compound & symmetry & case & theory & formation enthalpy [eV per atom] \\
\hline
Ni$_{2}$Ga$_{2}$O$_{5}$ & #51 & - & r2SCAN+U & -1.76 \\
MgGe$_{2}$As$_{2}$ & #141 & - & r2SCAN & -0.23 \\
Ga$_{2}$AlSbTe$_{6}$ & #12 & - & r2SCAN+rVV10 & -0.30 \\
manganese(VI) oxide (MnO$_{3}$) & #167 & - & r2SCAN & -1.00 \\
TaGaC & #129 & - & r2SCAN & -0.15 \\
Mg$_{3}$VN$_{2}$Se$_{2}$ & #14 & - & r2SCAN+rVV10 & -1.13 \\
CdZnSe2 & I-42d & - & r2SCAN & -0.80 \\
Co$_{12}$Rh$_{3}$Pt & #44 & - & revTPSS & 0.00 \\
YCr & #57 & - & r2SCAN & 0.07 \\
SrC$_{3}$ & #194 & - & r2SCAN+rVV10 & -0.12 \\
Mn$_{2}$Pd & #63 & - & r2SCAN+rVV10 & -0.34 \\
HfSi6 & Cmmm & - & r2SCAN & 0.11 \\
LaScC$_{2}$ & #1 & non-spin-polarized & r2SCAN+rVV10 & -0.30 \\
Tl$_{2}$MoSe$_{4}$ & #28 & - & r2SCAN & -0.48 \\
LiCo$_{4}$Mn$_{5}$Si$_{10}$N$_{20}$ & #82 & - & r2SCAN & -0.91 \\
CaHg$_{2}$O$_{3}$ & #5 & - & r2SCAN & -1.41 \\
MnRhSi & P-62m & - & r2SCAN & -0.72 \\
CoBe$_{4}$Ga & #216 & - & r2SCAN & -0.19 \\
SmMnAlGe & #63 & - & r2SCAN & -0.60 \\
HfAl$_{4}$GeSb & #38 & - & r2SCAN & -0.11 \\
InSn & #191 & - & r2SCAN+rVV10 & 0.04 \\
Sc$_{4}$Ni$_{18}$Si$_{13}$ & #12 & non-spin-polarized & r2SCAN & -0.67 \\
WOSe & #149 & - & r2SCAN+rVV10 & -1.35 \\
Cs2AuBi & P42/m & - & r2SCAN & -0.54 \\